According to PBE+D3(BJ), fluorite-type strontium dichloride (under biaxial strain of +1% in the (110) plane, other dimensions fixed) has an E(ε) − E(0) of 1.453 meV atom⁻¹ and an average of the two in-plane principal stresses (tension taken as positive) of 0.786 GPa.

At the PET-MAD-S 1.6 (machine-learned potential) level, tetragonal HfSiC₂ (P4̄m2) (under biaxial strain of +2% in the (001) plane, other dimensions fixed) shows an E(ε) − E(0) of 11.97 meV atom⁻¹ and an average of the two in-plane principal stresses (tension taken as positive) of 7.167 GPa.